{"formula": "ordered Nb3Al0.5Ga0.5", "sg": "Pm-3, no. 200", "xc": "r2SCAN+rVV10", "mean density of states in a window of roughly ±0.4 eV centred on E_F [states/eV per atom]": 1.181, "ΔH_mix relative to Nb3Ga (Pm-3n) and Nb3Al (Pm-3n) [meV atom⁻¹]": -4.091}
{"formula": "vanadium diselenide", "case": "substitutional Br on the Se site (Br_Se) in a sheet, 4.17% Br", "xc": "WC", "mean density of states in a window of roughly ±0.4 eV centred on E_F [states/eV per atom]": 0.625, "spin polarization around the Fermi energy [%]": 5.93, "total spin moment per cell [μB]": 6.118}
{"formula": "gallium arsenide", "sg": "P-3m1, no. 164", "xc": "GGA-PBE", "mean density of states in a window of roughly ±0.4 eV centred on E_F [states/eV per atom]": 0.474}
{"formula": "Pt2Si3", "sg": "P63/mmc, no. 194", "case": "substitutional Fe on the Pt site (Fe_Pt), 1 in 12", "xc": "r²SCAN", "mean density of states in a window of roughly ±0.4 eV centred on E_F [states/eV per atom]": 0.266}
{"formula": "Ge3C", "sg": "R3m, no. 160", "xc": "DFT-LDA", "mean density of states in a window of roughly ±0.4 eV centred on E_F [states/eV per atom]": 0.156}
{"formula": "TaSiC2", "sg": "P63mc, no. 186", "xc": "GGA-PBEsol", "mean density of states in a window of roughly ±0.4 eV centred on E_F [states/eV per atom]": 0.343}
{"formula": "cobalt disilicide", "sg": "I4/mmm, no. 139", "case": "neutral interstitial Co (Co_i), under -1.2% of biaxial strain in the (001) plane, 24-atom cell", "xc": "SCAN", "mean density of states in a window of roughly ±0.4 eV centred on E_F [states/eV per atom]": 0.319}
{"formula": "Sc3B5As8", "sg": "Pm, no. 6", "xc": "GGA-PBEsol", "mean density of states in a window of roughly ±0.4 eV centred on E_F [states/eV per atom]": 0.275}
{"formula": "rhombohedral Sb", "sg": "R-3m", "case": "Si substituting for Sb, 1 in 32", "xc": "r²SCAN", "remark": "doubtful", "mean density of states in a window of roughly ±0.4 eV centred on E_F [states/eV per atom]": 0.152}
{"formula": "ZrNiAl", "sg": "P-62m, no. 189", "xc": "MS2", "mean density of states in a window of roughly ±0.4 eV centred on E_F [states/eV per atom]": 0.545}
{"formula": "Re2MoO9", "sg": "Cmmm", "case": "F substituting for O (site 3 of 4), 11.1% F", "xc": "GGA-PBE", "remark": "doubtful", "mean density of states in a window of roughly ±0.4 eV centred on E_F [states/eV per atom]": 0.408}
{"formula": "Ta4Co2N", "sg": "Fd-3m, no. 227", "case": "neutral Co vacancy defect (v_Co), 28-atom cell", "xc": "GGA-PBE", "mean density of states in a window of roughly ±0.4 eV centred on E_F [states/eV per atom]": 0.925, "spin polarization around the Fermi energy [%]": -1.04, "total spin moment per cell [μB]": 1.007, "maximum site-projected spin moment [μB]": 0.422}
{"formula": "Pb4C3Ge", "sg": "P-43m, no. 215", "xc": "GGA-PBEsol", "mean density of states in a window of roughly ±0.4 eV centred on E_F [states/eV per atom]": 0.229}
{"formula": "MgVPBr", "sg": "P4/mmm, no. 123", "case": "neutral P vacancy defect (Va_P), 32-atom cell", "xc": "GGA-PBE", "remark": "doubtful", "mean density of states in a window of roughly ±0.4 eV centred on E_F [states/eV per atom]": 0.611}
{"formula": "molybdenum mononitride", "sg": "P63/mmc, no. 194", "case": "neutral B at an interstitial site (B_i), 32-atom cell", "xc": "r²SCAN", "mean density of states in a window of roughly ±0.4 eV centred on E_F [states/eV per atom]": 0.347}
{"formula": "gold", "sg": "Fm-3m, no. 225", "xc": "MS2", "remark": "doubtful", "mean density of states in a window of roughly ±0.4 eV centred on E_F [states/eV per atom]": 0.254}
{"formula": "HfSTe", "case": "substitutional Bi on the Te site (Bi_Te) in a sheet, 25% Bi", "xc": "GGA-PBE", "mean density of states in a window of roughly ±0.4 eV centred on E_F [states/eV per atom]": 0.323}
{"formula": "NbMoSSe3", "sg": "P3m1", "case": "neutral S vacancy, 24-atom cell", "xc": "DFT-LDA", "remark": "doubtful: the average over energy may be far from the value at the Fermi level itself, and can even change the other way", "mean density of states in a window of roughly ±0.4 eV centred on E_F [states/eV per atom]": 0.295}
{"formula": "WVS4", "sg": "P-6m2, no. 187", "case": "substitutional Fe on the W site (Fe_W), 1 in 4", "xc": "PBE+D3(BJ)", "mean density of states in a window of roughly ±0.4 eV centred on E_F [states/eV per atom]": 0.454, "spin polarization around the Fermi energy [%]": 10.53, "total spin moment per cell [μB]": 3.874, "maximum site-projected spin moment [μB]": 1.315}
{"formula": "molybdenum disilicide", "sg": "Fmmm, no. 69", "case": "substitutional Mn on the Mo site (Mn_Mo), under +0.75% of biaxial strain in the (110) plane, 1 in 9", "xc": "DFT-LDA", "mean density of states in a window of roughly ±0.4 eV centred on E_F [states/eV per atom]": 0.203, "spin polarization around the Fermi energy [%]": 6.76, "total spin moment per cell [μB]": 0.345, "maximum site-projected spin moment [μB]": 0.293}
{"formula": "Hf3TaNb2N6", "sg": "P3m1, no. 156", "case": "neutral Hf vacancy defect (v_Hf) (site 3 of 3), 48-atom cell", "xc": "DFT-LDA", "mean density of states in a window of roughly ±0.4 eV centred on E_F [states/eV per atom]": 0.234}
{"formula": "Ta5NbN3", "sg": "Cm, no. 8", "xc": "GGA-PBEsol", "mean density of states in a window of roughly ±0.4 eV centred on E_F [states/eV per atom]": 0.371, "ΔH_mix relative to Nb2N (P-31m) and Ta2N (P-31m) [meV atom⁻¹]": -2.619}
{"formula": "NbTi3C4", "sg": "R-3m, no. 166", "case": "substitutional P on the C site (P_C) (next to 3 Nb and 3 Ti), 25% P", "xc": "GGA-PBE", "mean density of states in a window of roughly ±0.4 eV centred on E_F [states/eV per atom]": 0.345}
{"formula": "rock-salt zirconium nitride", "xc": "GGA-PBE", "mean density of states in a window of roughly ±0.4 eV centred on E_F [states/eV per atom]": 0.318}
{"formula": "Hf5N5SO", "sg": "Cm, no. 8", "xc": "GGA-PBE", "mean density of states in a window of roughly ±0.4 eV centred on E_F [states/eV per atom]": 0.111, "ΔH_mix relative to Hf5N5O2 (C2/m) and Hf5N5S2 (C2/m) [meV atom⁻¹]": 40.68}
{"formula": "TiHf2NbO8", "sg": "C2/m, no. 12", "case": "neutral Hf vacancy defect (v_Hf), 36-atom cell", "xc": "r²SCAN", "mean density of states in a window of roughly ±0.4 eV centred on E_F [states/eV per atom]": 0.160}
{"formula": "hP12-WB2", "sg": "P63/mmc", "case": "neutral B vacancy (site 1 of 3), 48-atom cell", "xc": "GGA-PBE", "mean density of states in a window of roughly ±0.4 eV centred on E_F [states/eV per atom]": 0.307}
{"formula": "In3Ga2", "sg": "I4/mmm", "case": "Mg substituting for In (12-fold site), 1 in 15", "xc": "GGA-PBE", "remark": "doubtful", "mean density of states in a window of roughly ±0.4 eV centred on E_F [states/eV per atom]": 0.364}
{"formula": "Nb4AlC3", "sg": "P63/mmc, no. 194", "case": "substitutional Si on the Al site (Si_Al), 25% Si", "xc": "GGA-PBE", "mean density of states in a window of roughly ±0.4 eV centred on E_F [states/eV per atom]": 0.344}
{"formula": "In3P2As", "sg": "I4/mmm, no. 139", "case": "substitutional Pb on the In site (Pb_In) (next to 4 As and 2 P), 16.7% Pb", "xc": "GGA-PBEsol", "mean density of states in a window of roughly ±0.4 eV centred on E_F [states/eV per atom]": 0.476}
{"formula": "AlB2-type hafnium diboride", "sg": "P6/mmm, no. 191", "xc": "GGA-PBE", "mean density of states in a window of roughly ±0.4 eV centred on E_F [states/eV per atom]": 0.090, "ħω_p (directional average) [eV]": 4.708, "unscreened plasma energy in the basal plane [eV]": 4.770, "c-axis Drude plasma frequency [eV]": 4.581, "product of resistivity and electron mean free path, averaged over directions [10⁻¹⁶ Ω m²]": 21.59, "ρλ perpendicular to the c-axis [10⁻¹⁶ Ω m²]": 21.09}
{"formula": "ZrVS8", "sg": "P422, no. 89", "xc": "GGA-PBE", "mean density of states in a window of roughly ±0.4 eV centred on E_F [states/eV per atom]": 0.312}